According to DFT (r2SCAN), Ga$_2$Au$_3$Ca$_3$ (Cmcm) has an absorption of a small sphere in water (400 to 700 nm) of 26 μm²/μm³ and an absorption of a small sphere in water (700 to 1350 nm) of 4.9 μm²/μm³.
According to DFT (r2SCAN), Sn$_{12}$Pd$_4$Ba (Im-3) has an absorption of a small sphere in water (400 to 700 nm) of 14 μm²/μm³ and an absorption of a small sphere in water (700 to 1350 nm) of 3.8 μm²/μm³.
According to DFT (r2SCAN), Ga$_2$Ta$_3$TiC$_2$ (P3m1) has an absorption of a small sphere in water (400 to 700 nm) of 12 μm²/μm³ and an absorption of a small sphere in water (700 to 1350 nm) of 5.3 μm²/μm³.
At the DFT (r2SCAN) level, La3Ag2Zn3 (Cmcm) shows an absorption of a small sphere in water (400 to 700 nm) of 27 μm²/μm³ and an absorption of a small sphere in water (700 to 1350 nm) of 4.6 μm²/μm³.
At the DFT (r2SCAN) level, MoNbB (Cmcm) shows an absorption of a small sphere in water (400 to 700 nm) of 9.7 μm²/μm³ and an absorption of a small sphere in water (700 to 1350 nm) of 4.2 μm²/μm³.
According to DFT (r2SCAN), Yb2Pt (Pnma) has an absorption of a small sphere in water (400 to 700 nm) of 24 μm²/μm³ and an absorption of a small sphere in water (700 to 1350 nm) of 5.6 μm²/μm³.
According to DFT (r2SCAN), Sc$_2$La$_2$O$_5$ (Imma) has an absorption of a small sphere in water (400 to 700 nm) of 8.0 μm²/μm³ and an absorption of a small sphere in water (700 to 1350 nm) of 6.7 μm²/μm³.
According to DFT (r2SCAN), Y$_3$Ca$_3$Ge$_4$ (Amm2) has an absorption of a small sphere in water (400 to 700 nm) of 14 μm²/μm³ and an absorption of a small sphere in water (700 to 1350 nm) of 4.5 μm²/μm³.
At the DFT (r2SCAN) level, PtPd$_2$P (Pnma) shows an absorption of a small sphere in water (400 to 700 nm) of 18 μm²/μm³ and an absorption of a small sphere in water (700 to 1350 nm) of 5.3 μm²/μm³.
At the DFT (r2SCAN) level, ZnAuPtBa$_2$ (P2$_1$/m) shows an absorption of a small sphere in water (400 to 700 nm) of 24 μm²/μm³ and an absorption of a small sphere in water (700 to 1350 nm) of 7.2 μm²/μm³.
According to DFT (r2SCAN), NiV$_2$Ge (P4/mmm) has an absorption of a small sphere in water (400 to 700 nm) of 13 μm²/μm³ and an absorption of a small sphere in water (700 to 1350 nm) of 4.4 μm²/μm³.
At the DFT (r2SCAN) level, Al$_3$ZnCa (I4mm) shows an absorption of a small sphere in water (400 to 700 nm) of 9.0 μm²/μm³ and an absorption of a small sphere in water (700 to 1350 nm) of 4.9 μm²/μm³.
According to DFT (r2SCAN), Au$_5$Mg$_6$As (Immm) has an absorption of a small sphere in water (400 to 700 nm) of 13 μm²/μm³ and an absorption of a small sphere in water (700 to 1350 nm) of 2.0 μm²/μm³.
At the DFT (r2SCAN) level, B2 MgLa (Pm-3m) shows an absorption of a small sphere in water (400 to 700 nm) of 20 μm²/μm³ and an absorption of a small sphere in water (700 to 1350 nm) of 4.5 μm²/μm³.
At the DFT (r2SCAN) level, Pd$_2$ZrHf (Amm2) shows an absorption of a small sphere in water (400 to 700 nm) of 18 μm²/μm³ and an absorption of a small sphere in water (700 to 1350 nm) of 4.9 μm²/μm³.
At the DFT (r2SCAN) level, Sn$_3$GaMg$_4$ (Pmm2) shows an absorption of a small sphere in water (400 to 700 nm) of 7.7 μm²/μm³ and an absorption of a small sphere in water (700 to 1350 nm) of 5.2 μm²/μm³.
According to r2SCAN+rVV10, ZrMgSb$_2$ (Imm2) has an absorption of a small sphere in water (400 to 700 nm) of 16 μm²/μm³ and an absorption of a small sphere in water (700 to 1350 nm) of 5.2 μm²/μm³.
At the DFT (r2SCAN) level, Ni$_4$MgAs$_2$ (P4$_2$/mnm) shows an absorption of a small sphere in water (400 to 700 nm) of 19 μm²/μm³ and an absorption of a small sphere in water (700 to 1350 nm) of 5.7 μm²/μm³.
At the r2SCAN+rVV10 level, NbTiTe$_4$ (P2/m) shows an absorption of a small sphere in water (400 to 700 nm) of 14 μm²/μm³ and an absorption of a small sphere in water (700 to 1350 nm) of 8.3 μm²/μm³.
At the DFT (r2SCAN) level, Pt$_2$YBa (P4/mmm) shows an absorption of a small sphere in water (400 to 700 nm) of 15 μm²/μm³ and an absorption of a small sphere in water (700 to 1350 nm) of 7.9 μm²/μm³.
At the DFT (r2SCAN) level, Ga$_4$Ir$_2$Mn (R-3m) shows an absorption of a small sphere in water (400 to 700 nm) of 19 μm²/μm³ and an absorption of a small sphere in water (700 to 1350 nm) of 5.0 μm²/μm³.
At the DFT (r2SCAN) level, PtCoLa$_4$ (C2/c) shows an absorption of a small sphere in water (400 to 700 nm) of 17 μm²/μm³ and an absorption of a small sphere in water (700 to 1350 nm) of 6.6 μm²/μm³.
At the DFT (r2SCAN) level, Pt$_5$Sc$_4$Ca (P4/mmm) shows an absorption of a small sphere in water (400 to 700 nm) of 35 μm²/μm³ and an absorption of a small sphere in water (700 to 1350 nm) of 4.5 μm²/μm³.
According to DFT (r2SCAN), AgCu$_7$ (Fmmm) has an absorption of a small sphere in water (400 to 700 nm) of 29 μm²/μm³ and an absorption of a small sphere in water (700 to 1350 nm) of 1.0 μm²/μm³.
According to DFT (r2SCAN), Al$_3$Ag$_4$Y$_2$ (Fmmm) has an absorption of a small sphere in water (400 to 700 nm) of 16 μm²/μm³ and an absorption of a small sphere in water (700 to 1350 nm) of 5.5 μm²/μm³.
At the DFT (r2SCAN) level, Pt$_7$ZrGe$_2$ (I4/mmm) shows an absorption of a small sphere in water (400 to 700 nm) of 10 μm²/μm³ and an absorption of a small sphere in water (700 to 1350 nm) of 4.3 μm²/μm³.
According to DFT (r2SCAN), InPd$_3$Zr$_8$ (P4/mmm) has an absorption of a small sphere in water (400 to 700 nm) of 14 μm²/μm³ and an absorption of a small sphere in water (700 to 1350 nm) of 3.9 μm²/μm³.
At the DFT (r2SCAN) level, CuPdRhTi (Pmmm) shows an absorption of a small sphere in water (400 to 700 nm) of 7.7 μm²/μm³ and an absorption of a small sphere in water (700 to 1350 nm) of 1.8 μm²/μm³.
According to DFT (r2SCAN), BaIr2GaAs (I4mm) has an absorption of a small sphere in water (400 to 700 nm) of 16 μm²/μm³ and an absorption of a small sphere in water (700 to 1350 nm) of 5.5 μm²/μm³.
At the DFT (r2SCAN) level, Zr$_4$GaC$_2$Bi (P-6m2) shows an absorption of a small sphere in water (400 to 700 nm) of 17 μm²/μm³ and an absorption of a small sphere in water (700 to 1350 nm) of 5.5 μm²/μm³.
According to DFT (r2SCAN), Fe3Sn (Pmmn) has an absorption of a small sphere in water (400 to 700 nm) of 17 μm²/μm³ and an absorption of a small sphere in water (700 to 1350 nm) of 6.2 μm²/μm³.
At the DFT (r2SCAN) level, Cu$_2$Pd$_9$Sb (P4/mmm) shows an absorption of a small sphere in water (400 to 700 nm) of 17 μm²/μm³ and an absorption of a small sphere in water (700 to 1350 nm) of 3.6 μm²/μm³.